First-principles data

Q: What does DFT (r2SCAN) give for a Zn atom (bonded to 5 O; 2.78 Å from the defect) at interstitial H (charge -1; as a hydroxyl; nearest metals Ga at 2.3 Å, Ga at 2.5 Å, Zn at 2.8 Å, In at 2.9 Å and In at 3.0 Å) in a-InGaZnO4 (remark: not checked against measurements; a learned potential made the glass; it may ionize in a larger cell; metals trap two of the electrons, and in HSE06 such forms are almost never as stable as charge +1; includes a lasting rearrangement of the glass; without the cell's charged background, about 0.2 eV higher per unit of positive charge; with the core hole its sign may differ)?
A: The Zn 1s BE shift (initial state only) vs. mean Zn BE of the defect-free film is 0.16 eV and the defect-induced initial-state shift in the Zn 1s binding energy of the same atom is 0.18 eV.

Task: estimate the DFT (r2SCAN) result for a Zn atom (bonded to 3 O; to 4 O without the defect; 1.69 Å from the defect) at an O vacancy (charge 0; the missing O was bonded to 1 In and 3 Zn; nearest metals Zn at 1.5 Å, Zn at 1.7 Å, Zn at 1.8 Å, In at 2.3 Å and Zn at 3.3 Å) in amorphous mixed oxide of indium, gallium and zinc in the atomic proportions 1:1:4 (remark: not checked against measurements; a learned potential made the glass; with the core hole its sign may differ).
Answer: Zn 1s BE shift (initial state only) vs. mean Zn BE of the defect-free film 0.43 eV and defect-induced initial-state shift in the Zn 1s binding energy of the same atom 0.95 eV

Q: What does DFT (r2SCAN) give for a Zn atom (bonded to 5 O; 2.62 Å from the defect) at an O vacancy holding one H (charge -1; as H on metal; the missing O was bonded to 1 In, 1 Ga and 1 Zn; nearest metals In at 2.2 Å, In at 2.6 Å, Ga at 3.3 Å, Zn at 3.6 Å and Ga at 3.8 Å) in amorphous mixed oxide of indium, gallium and zinc in the atomic proportions 2:1:1 (remark: not checked against measurements; a learned potential made the glass; it may ionize in a larger cell; metals trap two of the electrons, and in HSE06 such forms are almost never as stable as charge +1; includes a lasting rearrangement of the glass; without the cell's charged background, about 0.2 eV higher per unit of positive charge; with the core hole its sign may differ)?
A: The Zn 1s BE shift (initial state only) vs. mean Zn BE of the defect-free film is -0.14 eV and the defect-induced initial-state shift in the Zn 1s binding energy of the same atom is 0.15 eV.

Q: What does DFT (r2SCAN) give for a Zn atom (bonded to 5 O; 2.58 Å from the defect) at an O vacancy (charge 0; the missing O was bonded to 1 Ga and 2 Zn; nearest metals Zn at 1.6 Å, Ga at 1.6 Å, Zn at 2.2 Å, Zn at 2.6 Å and Ga at 3.3 Å) in amorphous mixed oxide of indium, gallium and zinc in the atomic proportions 1:3:6 (remark: not checked against measurements; a learned potential made the glass; with the core hole its sign may differ)?
A: The Zn 1s BE shift (initial state only) vs. mean Zn BE of the defect-free film is -0.30 eV and the defect-induced initial-state shift in the Zn 1s binding energy of the same atom is 0.14 eV.

Task: estimate the DFT (r2SCAN) result for a Zn atom (bonded to 5 O; 2.34 Å from the defect) at interstitial H (charge +1; as a hydroxyl; nearest metals Zn at 2.3 Å, Zn at 2.3 Å, Zn at 2.5 Å, Zn at 2.5 Å and In at 2.6 Å) in amorphous indium-zinc oxide (1:3 In:Zn) (remark: not checked against measurements; a learned potential made the glass; without the cell's charged background, about 0.2 eV higher per unit of positive charge; with the core hole its sign may differ).
Answer: Zn 1s BE shift (initial state only) vs. mean Zn BE of the defect-free film 0.06 eV and defect-induced initial-state shift in the Zn 1s binding energy of the same atom 0.20 eV

Q: What does DFT (r2SCAN) give for a Zn atom (bonded to 4 O; 3.54 Å from the defect) at interstitial H (charge -1; as H on metal; nearest metals Zn at 1.7 Å, Zn at 1.8 Å, Zn at 1.9 Å, Ga at 3.1 Å and Ga at 3.5 Å) in amorphous gallium-zinc oxide (2:1 Ga:Zn) (remark: not checked against measurements; a learned potential made the glass; usually not the lowest form at this charge; includes a lasting rearrangement of the glass; without the cell's charged background, about 0.2 eV higher per unit of positive charge; with the core hole its sign may differ)?
A: The Zn 1s BE shift (initial state only) vs. mean Zn BE of the defect-free film is -0.13 eV and the defect-induced initial-state shift in the Zn 1s binding energy of the same atom is 0.12 eV.

Q: What does DFT (r2SCAN) give for a Zn atom (bonded to 4 O; 2.74 Å from the defect) at an O vacancy (charge +2; the missing O was bonded to 3 In and 1 Zn; nearest metals In at 2.5 Å, In at 2.5 Å, In at 2.6 Å, Zn at 2.7 Å and In at 3.3 Å) in amorphous In-Ga-Zn oxide (In:Ga:Zn = 10:1:1) (remark: not checked against measurements; a learned potential made the glass; without the cell's charged background, about 0.2 eV higher per unit of positive charge; with the core hole its sign may differ)?
A: The Zn 1s BE shift (initial state only) vs. mean Zn BE of the defect-free film is 0.25 eV and the defect-induced initial-state shift in the Zn 1s binding energy of the same atom is 0.00 eV.

Task: estimate the DFT (r2SCAN) result for a Zn atom (bonded to 4 O; 3.46 Å from the defect) at an O vacancy (charge 0; the missing O was bonded to 2 In, 1 Ga and 1 Zn; nearest metals In at 1.7 Å, Zn at 1.9 Å, In at 2.5 Å, Ga at 2.6 Å and Zn at 3.5 Å) in amorphous mixed oxide of indium, gallium and zinc in the atomic proportions 4:2:3 (remark: not checked against measurements; a learned potential made the glass; it may ionize in a larger cell; with the core hole its sign may differ).
Answer: Zn 1s BE shift (initial state only) vs. mean Zn BE of the defect-free film 0.39 eV and defect-induced initial-state shift in the Zn 1s binding energy of the same atom 0.03 eV

Task: estimate the DFT (r2SCAN) result for a Zn atom (bonded to 4 O; 3.17 Å from the defect) at interstitial H (charge -1; as H on metal; nearest metals Zn at 1.7 Å, In at 1.9 Å, Zn at 3.2 Å, Ga at 3.3 Å and Ga at 3.3 Å) in amorphous mixed oxide of indium, gallium and zinc in the atomic proportions 1:1:2 (remark: not checked against measurements; a learned potential made the glass; usually not the lowest form at this charge; without the cell's charged background, about 0.2 eV higher per unit of positive charge; with the core hole its sign may differ).
Answer: Zn 1s BE shift (initial state only) vs. mean Zn BE of the defect-free film 0.35 eV and defect-induced initial-state shift in the Zn 1s binding energy of the same atom -0.04 eV

Q: What does DFT (r2SCAN) give for a Zn atom (bonded to 4 O; 2.61 Å from the defect) at an O vacancy holding one H (charge -1; as H on metal; the missing O was bonded to 2 Ga and 1 Zn; nearest metals Ga at 1.7 Å, Zn at 1.8 Å, Ga at 2.5 Å, Zn at 3.1 Å and Zn at 3.3 Å) in amorphous gallium-zinc oxide (1:5 Ga:Zn) (remark: not checked against measurements; a learned potential made the glass; metals trap two of the electrons, and in HSE06 such forms are almost never as stable as charge +1; without the cell's charged background, about 0.2 eV higher per unit of positive charge; with the core hole its sign may differ)?
A: The Zn 1s BE shift (initial state only) vs. mean Zn BE of the defect-free film is -0.18 eV and the defect-induced initial-state shift in the Zn 1s binding energy of the same atom is -0.19 eV.

Task: estimate the DFT (r2SCAN) result for a Zn atom (bonded to 4 O; 2.50 Å from the defect) at interstitial H (charge -1; as a hydroxyl; nearest metals Ga at 2.4 Å, Zn at 2.5 Å, Zn at 2.5 Å, Zn at 2.7 Å and Ga at 2.7 Å) in amorphous In-Ga-Zn oxide (In:Ga:Zn = 1:3:2) (remark: not checked against measurements; a learned potential made the glass; metals trap two of the electrons, and in HSE06 such forms are almost never as stable as charge +1; includes a lasting rearrangement of the glass; without the cell's charged background, about 0.2 eV higher per unit of positive charge; with the core hole its sign may differ).
Answer: Zn 1s BE shift (initial state only) vs. mean Zn BE of the defect-free film -0.08 eV and defect-induced initial-state shift in the Zn 1s binding energy of the same atom -0.17 eV

Q: What does DFT (r2SCAN) give for a Zn atom (with a share of the trapped electrons; neighbours O at 1.91, 1.97 and 2.32 Å; nearest metal Zn at 2.48 Å; 4.25 Å from the defect) at interstitial H (charge -1; as a hydroxyl; nearest metals Zn at 2.4 Å, Zn at 2.5 Å, In at 2.6 Å, Zn at 2.7 Å and In at 2.9 Å) in amorphous indium-zinc oxide (1:5 In:Zn) (remark: not checked against measurements; a learned potential made the glass; it may ionize in a larger cell; metals trap two of the electrons, and in HSE06 such forms are almost never as stable as charge +1; without the cell's charged background, about 0.2 eV higher per unit of positive charge; with the core hole its sign may differ)?
A: The Zn 1s BE shift (initial state only) vs. mean Zn BE of the defect-free film is 0.60 eV and the defect-induced initial-state shift in the Zn 1s binding energy of the same atom is 0.73 eV.